Computed values

Task: estimate the PET-OMat-S (machine-learned potential) result for Au2GaBS4 (I-4).
Answer: heat of formation -0.23 eV/atom

Task: estimate the HSE06 hybrid DFT result for hexagonal Mg3BN3 (No. 194) (+1% equibiaxial strain in (11-20)).
Answer: theoretical direct gap Eg,dir 2.594 eV, strain-induced change in total energy 1.298 meV per atom and half-trace of the in-plane stress tensor (compression negative) 1.988 GPa

Q: What does DFT (PBEsol) give for cubic Cs2LiMoF6 (cesium lithium molybdenum fluoride) (No. 225)?
A: The min. optical phonon freq. at Γ (imag. as negative) is 44.09 1/cm.

Q: What does HSE06 hybrid DFT give for cubic intermetallic CrPt3 (No. 221) (lattice fixed to that of CrAu3)?
A: The min. optical phonon freq. at Γ (imag. as negative) is 85.12 1/cm.